{"formula": "neutral N atom interacting with a second neutral N atom in vacuum", "case": "lowest state found, V(r)/(Z_1Z_2e²/4πε_0r)", "xc": "scalar-relativistic r²SCAN", "remark": "not checked against measurements", "screening function at an interatomic distance of 0.25 Å": 0.270, "screening function at an interatomic distance of 0.3 Å": 0.221, "screening function at an interatomic distance of 0.35 Å": 0.186, "screening function at an interatomic distance of 0.4 Å": 0.155, "screening function at an interatomic distance of 0.45 Å": 0.126, "screening function at an interatomic distance of 0.5 Å": 0.0982}
{"formula": "4H-CSi", "case": "carbon divacancy, 4H polytype, charge -1, spin 1/2, on the quasi-cubic site of C and the quasi-cubic site of C, about C1 symmetry, nucleus: Si with 2 C at 2.14 to 2.16 Å and 3 Si at 2.33 to 2.45 Å, 3.91 Å from the atom with the most spin", "xc": "r²SCAN on HSE06 geometries", "remark": "the isotropic part lacks core polarization", "²⁹Si a_iso [MHz]": -77.1, "A_dip(²⁹Si) (A∥ = A_iso + 2A_dip) [MHz]": -1.50}
{"formula": "a layer of atomic H on the Mo(110) surface", "case": "10.7 H atoms/nm²", "xc": "rev-vdW-DF2", "remark": "this method missed its lab check on pure metals", "mean adsorption energy per H atom (H taken from gaseous ½ H2, negative if exothermic) [eV]": -0.70}
{"formula": "the (41-52) twin boundary in hcp Ru", "xc": "RPBE", "remark": "the same calculation in r2SCAN missed its lab check", "GBE (grain boundary energy) [J/m^2]": 1.943}
{"formula": "the gas-phase reaction ZrCl(OMe)3 → ZrCl(OMe)2 + OMe", "xc": "a collision-limit estimate on ωB97M-V//PBE0-D3(BJ)", "remark": "not checked against measurements", "log10 of the upper-bound first-order rate constant (s⁻¹) in the high-pressure limit at 200 °C": -31.9, "log10 of the upper-bound first-order rate constant (s⁻¹) in the high-pressure limit at 300 °C": -22.8, "log10 of the upper-bound first-order rate constant (s⁻¹) in the high-pressure limit at 400 °C": -16.4}
{"formula": "Zr on the Hf sublattice at the 180° domain boundary on (100) in polar orthorhombic Hf₀.₅Zr₀.₅O₂ (Pca2_1, No. 29)", "case": "with the tetragonal pattern reversed and the polar layers in register, cations ordered in planes that alternate along c, charge 0, defect at (0, 0, 0) of the non-polar parent's cell, one defect per 51 Å² of wall", "xc": "HSE06 on r²SCAN+rVV10 geometries", "remark": "not checked against measurements", "defect–domain-wall binding energy (positive = attractive) [eV]": 0.027, "energy difference between the two domains (absolute value) [eV]": 0.001}
{"formula": "first transition state in the aqueous cleavage of the Si-Cl bond of Si(OSiH3)(OH)2-Cl (a cluster model of SiO2 with leftover Cl) by F⁻", "case": "3 further explicit waters, etchant at 1 mol/L, associative path; at this point: Si-F forms", "xc": "B3LYP-D4/C-PCM", "Si–Cl_LG distance (LG: leaving group) [Å]": 2.143, "imaginary frequency magnitude [1/cm]": 151, "length of the forming Si–F bond [Å]": 2.344, "angle of the bond being formed to the leaving-group bond [°]": 178}
{"formula": "Al₂O₃/cation-terminated In₀.₅Ga₀.₅As(001)", "case": "O atom (bonded to 4 Al at 1.80 to 2.08 Å; 4.2 Å from the defect's centre; 4.2 Å into the amorphous Al2O3 from the interface) at an O vacancy (charge +2; 3.3 Å into the amorphous Al2O3 from the interface) in a stack", "xc": "PBEsol ΔSCF on HSE06 geometries", "remark": "atoms' shifts narrowly missed their lab check; one small model of the interface; the alloy is an ordered stand-in", "change in the same atom's O 1s binding energy on introducing the defect [eV]": 1.41, "O 1s initial-state shift referenced to the same atom without the defect [eV]": 1.56, "final-state relaxation contribution to the O 1s BE shift vs. the same atom with no defect [eV]": -0.15}